Simulation summary

r2SCAN run on AlGa7As4Sb4 in P3m1 finished: volume = 25.9 Å³/atom
PBEsol run on MgCd3S2Se2(0 1 0) slab in Cm, monoclinic, 10.5 Å thick film finished: ionization energy = 5.96 eV
PBE run on tetragonal tungstia in P4/ncc, tetragonal, vanadium incorporated on the tungsten sublattice, 25% V doping finished: lattice constant a = 5.265 Å, lattice constant c = 8.030 Å, mean distance from the doped site to its 5 nearest neighbours = 1.821 Å
r2SCAN run on Ni3Sn3Bi in Cm, monoclinic, copper incorporated on the nickel sublattice (Cu(Ni)) (next to 1 Bi, 3 Ni and 6 Sn), 6.67% Cu doping finished: lattice constant a = 12.38 Å, lattice constant b = 4.101 Å, lattice constant c = 5.299 Å, mean distance from the doped site to its 10 nearest neighbours = 2.726 Å, change in volume per atom = 0.566 %
AM05 run on LiNbO3-type InFeO3, cadmium incorporated on the iron sublattice (Cd(Fe)), 25% Cd doping (remark: not the ground state) finished: density of states within about 0.4 eV of the Fermi level = 0.356 states/eV per atom, spin polarisation near the Fermi level = -74.79 %, net spin moment of the cell = 12 μB, largest spin moment on one atom = 3.947 μB
HSEsol run on LuScSbBi, (11-20)-oriented film, roughly 9 Å in thickness, outermost Bi sites occupied by As finished: ionization energy = 4.38 eV
PET-MAD-S 1.6 (machine-learned potential) run on TaNbC in C2/m, monoclinic, neutral carbon vacancy defect (Vac(C)), +1.5% biaxial (11-20) strain, 24-atom supercell, elemental reference states finished: formation energy = 2.95 eV
PBEsol run on silver gallate(11-20) slab in P3m1, trigonal, 9.4 Å thick film finished: surface energy = 0.15 J/m2
r2SCAN run on K2Sb2ZrS6 in P-3, trigonal, neutral interstitial antimony (Sb(i)), 33-atom cell, μi = μi(pure element) (remark: doubtful: it includes the strain energy of another functional's geometry) finished: formation energy = 2.88 eV
r2SCAN run on InScO3(11-20) slab in P3m1, trigonal, 10.1 Å thick film finished: ionization energy = 4.55 eV
PBEsol run on Ti4Ge2Ni5Si in C2, monoclinic (remark: doubtful: the cell and its end members may not have kept one structure) finished: energy of mixing from Ti2GeSi3 and Ti2GeNi3 in the C2 structure = 38.74 meV/atom
PBE run on YbScSi2 in Amm2, orthorhombic, gallium incorporated on the silicon sublattice (Ga(Si)) (8-fold site), 6.25% Ga-doped, at a (100) biaxial strain of +0.75% (ordered structure's axes) finished: density of states within about 0.4 eV of the Fermi level = 0.585 states/eV per atom